DFT results

According to r2SCAN, Cd2Zn2S3Se in Cmm2 has a calculated E_g (direct) of 1.682 eV.
According to HSE06+D3(BJ), AlPSe3 in C2/m has a calculated E_g (direct) of 1.490 eV.
According to revPBE0+SOC, InGa5ScP7 in R3m has a calculated E_g (direct) of 2.676 eV.
At the HSE06+D3(BJ) level, Hf2Ti2SSe7 in P3m1 (+2% biaxial strain in the (0001) plane, other dimensions held) shows a calculated E_g (direct) of 0.622 eV, a strain energy E_s of 8.640 meV per atom and an average in-plane normal stress (+ tensile, − compressive) of 3.066 GPa.
At the r2SCAN+D3(BJ)-ATM level, CaTi2O4-type MgAl2O4 (+2.25% strain applied along the [100] axis) shows a calculated E_g (direct) of 6.071 eV.
According to rev-vdW-DF2, Hf2TiSiO8 in I-4m2 (at 6 gigapascals) has a calculated E_g (direct) of 3.780 eV.
According to HSE06, HfSi5C6 in R3 (-3% isotropic strain within the (0001) plane) has a calculated E_g (direct) of 2.997 eV.
At the HSE06 level, RbAgTe in P63/mmc shows a calculated E_g (direct) of 1.280 eV.
At the DD-RSH-CAM level, CdPbF6 in R-3 (+3% biaxial strain in the (0001) plane, other dimensions held) shows a calculated E_g (direct) of 7.559 eV.
According to MN12-SX, MgCd2S2Se in Imm2 (at 3 gigapascals) has a calculated E_g (direct) of 2.472 eV.
According to r2SCAN, Lu2CrO6 in I-42m (shear strain of +1.5% between the [110] and [001] directions) has a calculated E_g (direct) of 2.628 eV.
According to HISS, ordered W0.25Mo0.75S2 in P-6m2 has a calculated E_g (direct) of 1.948 eV.